{"formula": "N on O's site near the interface of SiO2 on the polar faces of GaN", "case": "6.0 Å into the amorphous SiO2 from interface 2, the N face, (000-1), of GaN against SiO2, at a site bonded to 2 Si", "xc": "HSE", "remark": "one site in one model; this method missed its lab check", "position of the vertical 0 → -1 level above the top of the valence band of GaN [eV]": 3.85, "E_relax after vertical transition (0 → -1) [eV]": 1.01, "position of the vertical -1 → 0 level above the top of the valence band of GaN [eV]": 1.56, "E_relax after vertical transition (-1 → 0) [eV]": 1.28, "ΔQ between the relaxed geometries of charge states 0 and -1 [amu^½ Å]": 2.0}
{"formula": "a free-standing (111) film of 6 cation layers cut from polar orthorhombic (Pca21) ZrO2", "case": "polar axis c, with 1 × (OH⁻ added on the positive face and H⁺ added on the negative face), doped with 1 Al for Zr and 1 interstitial H per 46 Å² cell, dopants in the outermost cation layer at the polarization's negative face", "xc": "r2SCAN+rVV10", "remark": "not checked against measurements; includes a lasting rearrangement of the host; sensitive to the arrangement of H; the k-mesh can miss a band edge", "ionization energy at the positive polar face [eV]": 6.52, "ionisation potential at the negatively polarised face [eV]": 6.80, "P+ surface electron affinity [eV]": 2.56, "electron affinity χ of the negatively poled surface [eV]": 2.84, "calculated band gap (counting any surface states) [eV]": 3.96}
{"formula": "Ni monomer at a close-packed step on Au(100)", "xc": "transition-state theory on r2SCAN+rVV10", "remark": "this method missed its lab check on barriers; the prefactor is assumed, and may be tenfold off", "step-down rate per path via exchange with a step-edge atom at 25 °C [s⁻¹]": 9.5e+06, "step-down rate per path via exchange with a step-edge atom at 100 °C [s⁻¹]": 1.3e+08, "step-down rate per path via exchange with a step-edge atom at 250 °C [s⁻¹]": 2.6e+09, "step-down rate per path via exchange with a step-edge atom at 400 °C [s⁻¹]": 1.4e+10}
{"formula": "short-circuited stack of SrO-terminated SrRuO3(001) bottom electrode, tetragonal P4mm PbTiO3 (001) film and Au(001) top electrode", "case": "17 cation planes thick, ending in TiO2, cubic perovskite SrRuO3 and fcc Au strained to fit the film, abrupt single-domain model, polarized away from the top interface, at the interface that the polarization points away from", "xc": "r2SCAN+rVV10", "remark": "not checked against measurements; the top electrode is strained by up to 5.7%", "interfacial separation (outermost film cations to first electrode plane) [Å]": 2.58, "buckling of the interfacial electrode plane [Å]": 0.00, "Q_Bader/A of the electrode's nearer half [e/nm²]": 1.42, "average net charge on the film's outermost oxygen atoms from Bader analysis [e]": -1.16, "greatest out-of-plane protrusion of the film's O atoms past its interfacial cation layer [Å]": 0.25}
{"formula": "HF-induced splitting of Si(OH)2F-OSiH3 (SiO2 model cluster) at its Si–O bond under aqueous conditions", "case": "extra explicit waters: 6, etchant: 1 M, mechanism: associative", "xc": "LC-ωPBE-D3(BJ)/SMD//B3LYP-D4", "remark": "this method missed its lab check; the change with temperature is unreliable", "log10 of the Eyring rate constant per bond (s⁻¹) at 80 °C and 1 M etchant": 5.0}
{"formula": "H3PO4-induced Si–O scission of SiF3-OSi(NH2)3 (SiON cluster model) in water", "case": "extra explicit waters: 3, etchant: 1 M, mechanism: associative", "xc": "r2SCAN-D4/SMD//B3LYP-D4", "remark": "this method missed its lab check", "ΔG_TS4 relative to the sum of the isolated reactants (H transfer, T = 25 °C) [kJ mol⁻¹]": -21.4, "ΔG_IM4 relative to the sum of the isolated reactants (adduct, T = 25 °C) [kJ mol⁻¹]": -21.4, "free energy of TS5 (Si-O bond breaking) at 25 °C with respect to the separated reactants [kJ mol⁻¹]": -13.7, "Gibbs free energy of the product complex relative to the separated reactants at 25 °C [kJ mol⁻¹]": -37.6}
{"formula": "Cl-doped α-Ga2O3 (R-3c) with 4.17% of the O sites substituted (2.6×10²¹ cm⁻³)", "case": "periodic charge-neutral doping, pristine r2SCAN lattice constants, SOC not included", "xc": "TASK on r2SCAN geometries", "remark": "not checked against measurements", "doped-to-undoped band velocity ratio at the Fermi surface, corrected for supercell band folding": 0.96, "unfolded spectral weight at the Fermi level [%]": 94, "site-projected band weight on Cl (Fermi surface) [%]": 2.2, "projected weight of the undoped band on the atom to be replaced, at the Fermi surface [%]": 2.0}
{"formula": "splitting of surface-bound CH3CHCH into surface-bound CH2CHCH and one hydrogen adatom on the nickel/silicon-terminated (010) face of NiSi (b the shortest axis, c the longest)", "xc": "rev-vdW-DF2", "remark": "not checked against measurements", "reaction energy with each species adsorbed separately [eV]": -0.14}
{"formula": "restructured a-Ta2O5 with OH groups after adsorption of 4.7 HCl molecules per nm²", "case": "1.27 nm² surface cell", "xc": "r2SCAN+rVV10", "remark": "a rebuilt layer, which a real surface needn't reach; one patch of a glass that a learned potential made; the starting surface has a lower form", "mean net atomic charge (Bader) of added Cl with 1 Ta neighbours [e]": -0.63, "mean bonded Cl-Ta interatomic distance, added Cl attached to 1 Ta [Å]": 2.410}
{"formula": "a Si dangling bond (backed by three N) with Sb in place of the Si near the interface of Si3N4 on the polar faces of Al0.25Ga0.75N", "case": "5.1 Å into the amorphous Si3N4 from interface 2, the N face, (000-1), of Al0.25Ga0.75N against Si3N4", "xc": "r²SCAN", "remark": "one site in one model; its depth differs with its charge; the same calculation in HSE06 missed its lab check", "energy of the 0/-1 transition level relative to the valence-band edge of Al0.25Ga0.75N [eV]": 2.29}
{"formula": "HfO2 (monoclinic, (001) orientation) on SiO2 (amorphous)", "case": "O atom (bonded to 1 Si at 1.64 Å and 2 Hf at 2.17 to 2.27 Å; 2.1 Å from the defect's centre; 0.1 Å into the monoclinic HfO2 from the interface) at an O vacancy (charge +2; 0.7 Å into the monoclinic HfO2 from the interface) in a stack", "xc": "HSE", "remark": "one small model of the interface", "O IAO charge (ground state) [e]": -0.87}
{"formula": "AsH3⁺ + WOCl4 + 2e⁻ fragmentation channel of gas-phase WOCl4(AsH3) under electron impact", "xc": "CCSD(T)//ωB97X-D3(BJ)", "remark": "not checked against measurements; some of this molecule's thresholds have a large triples correction", "minimum energy thermochemically required for the reaction at 0 K [eV]": 10.02}
{"formula": "CuInP2S6-type monolayer of CuBiP2Se6 at the transition state of uniform reversal with its dipole opposite to the polar form's", "case": "taken dipole up, perpendicular applied field D/ε0, positive when pointing up, clamped-ion", "xc": "GGA-PBEsol", "remark": "not checked against measurements", "energy relative to its polar form at -2 V/nm [meV per 10-atom cell]": 16.93, "energy relative to its polar form at -1 V/nm [meV per 10-atom cell]": 26.73, "energy relative to its polar form at -0.4 V/nm [meV per 10-atom cell]": 32.65, "energy relative to its polar form at 0 V/nm [meV per 10-atom cell]": 36.62, "energy relative to its polar form at 0.4 V/nm [meV per 10-atom cell]": 40.60, "energy relative to its polar form at 1 V/nm [meV per 10-atom cell]": 46.59}
{"formula": "gaseous In(C5Me5)Me", "case": "name: methyl(pentamethylcyclopentadienyl)indium", "xc": "binary-encounter-Bethe (BEB) theory on G0W0 levels//ωB97X-D3(BJ)", "remark": "not checked against measurements", "total cross section for ionization by electron impact at 8 eV [Å²]": 0.582, "total cross section for ionization by electron impact at 10 eV [Å²]": 2.04, "total cross section for ionization by electron impact at 12 eV [Å²]": 3.64, "total cross section for ionization by electron impact at 15 eV [Å²]": 7.36, "total cross section for ionization by electron impact at 20 eV [Å²]": 15.3, "total cross section for ionization by electron impact at 30 eV [Å²]": 26.2}
{"formula": "gaseous TaOF3", "case": "name: trifluorooxotantalum", "xc": "G0W0@ωB97X-D3(BJ)//ωB97X-D3(BJ)", "remark": "not checked against measurements", "electron binding energy of occupied level 1, numbered downward from the highest with degenerate levels taken together [eV]": 13.0, "electron binding energy of occupied level 2, numbered downward from the highest with degenerate levels taken together [eV]": 13.3, "electron binding energy of occupied level 3, numbered downward from the highest with degenerate levels taken together [eV]": 16.0, "electron binding energy of occupied level 4, numbered downward from the highest with degenerate levels taken together [eV]": 16.5, "electron binding energy of occupied level 5, numbered downward from the highest with degenerate levels taken together [eV]": 16.9, "electron binding energy of occupied level 6, numbered downward from the highest with degenerate levels taken together [eV]": 17.4}
{"formula": "InGaZnO4:Pb (R3m) at a doping concentration of 7.7×10²⁰ cm⁻³ (6.25% of In replaced)", "case": "crystal with separate Ga and Zn layers, neutral dopants in a periodic supercell, undoped r2SCAN lattice parameters, without SOC", "xc": "TASK on r2SCAN geometries", "remark": "not checked against measurements", "calculated average majority-spin in-gap impurity band energy relative to the VBM [eV]": 1.54, "calculated offset from the valence band maximum to the bottom of the majority-spin in-gap dopant band [eV]": 1.41, "calculated top of the spin-up (majority) in-gap impurity band, referenced to the valence band top [eV]": 1.56, "occupancy of the majority-spin in-gap impurity band [%]": 100, "Pb-projected weight of the in-gap impurity band (majority spin) [%]": 36, "weight on the first coordination shell of Pb of the majority-spin impurity band (IB) within the bandgap [%]": 53}